Calculated properties

Formula  Space group  Case  Functional  Remark  Result  measured
LaAgPb  P6₃mc, no. 186  -  DFT-r2SCAN  -  K0 63 GPa  -
Ga₆NP₄As  P3m1, no. 156  -  PET-MAD-S 1.6 (machine-learned potential)  -  shear modulus (VRH average) 49.78 GPa; Hill Young's modulus EH 125.1 GPa; elastic constant C11 151.5 GPa; elastic constant C12 61.01 GPa; elastic constant C13 38.57 GPa; elastic constant C33 193.3 GPa  -
BaSr2ZnTe4  P2/m  -  DFT-PBEsol  without LO-TO splitting  highest-frequency Γ mode without LO–TO splitting 161 1/cm  -
Ag2S3  R-3m  at 2.5 GPa  r2SCAN+D4  -  calculated energy band gap 0.00 eV  -
Ni₃Co₄Ag  Cm, no. 8  -  DFT-PBEsol  -  cell volume per atom 11.2 Å³ per atom  -
ZnTiN2  I41/amd  -  TM  -  E_form -0.82 eV/atom  -
ordered CaSe₀.₈Te₀.₂  I4/m, no. 87  -  GW (G₀W₀@r2SCAN)  -  calculated energy band gap 3.76 eV  -
C9H7Bi3  P-1  -  rVV10  -  calculated energy band gap 0.00 eV  -
ZnGe₂O₅  P1̄, no. 2  -  AK13  -  electron effective mass 0.33 m_0  -
Ba₃Al₂In₄  C2/m, no. 12  -  DFT-HSE06  -  cell volume per atom 32.4 Å³ per atom  -
Pb₂MnWO₆  P2₁/c, no. 14  -  LC-ωPBE  not the ground state; doubtful  net spin moment 0.50 μB/atom  -
XeF2  I4/mmm  -  SevenNet-0+D3(BJ) (machine-learned potential)  -  E_form -0.52 eV/atom  formation enthalpy = -164 kJ/mol (solid, 298 K)
LiScTaCoCu₂Al₃  Pm, no. 6  +1.6% biaxial strain in the (001) plane  PET-MAD-S 1.6 (machine-learned potential)  -  E_strained − E_unstrained 3.712 meV atom⁻¹; avg. in-plane stress (+ = tension) 2.395 GPa  -
TiRuFeGe  F4̄3m, no. 216  -  MACE-MPA-0 (machine-learned potential)  without LO-TO splitting  highest-frequency Γ mode without LO–TO splitting 254 1/cm  -
LaAu₄Ga₃  P4/mmm, no. 123  -  r2SCAN+rVV10  doubtful: it includes the strain energy of another functional's geometry  E_form -0.51 eV/atom  -
AuCuBi₂O₂S₂  P4̄m2, no. 115  -  rev-vdW-DF2  -  cell volume per atom 17.0 Å³ per atom  -